[RPBE//r2SCAN+rVV10] (0001)-oriented α-quartz (SiO₂) with 9.7 × 10¹⁴ geminal surface hydroxyls per cm², etch step (*O)2SiF2 + CF4(g) → (*O)SiF3 + *OCF3 (CF4 breaking the Si-O back bond), 1.44 nm² slab model (remark: r2SCAN+rVV10 missed its lab check on barriers; a lower path may exist): E_a (from the adsorbed state) = 5.13 eV, barrier height relative to the separated reactants = 5.28 eV, reverse barrier = 1.90 eV, largest energy rise from any state to a later one on the reaction profile (overall barrier) = 5.28 eV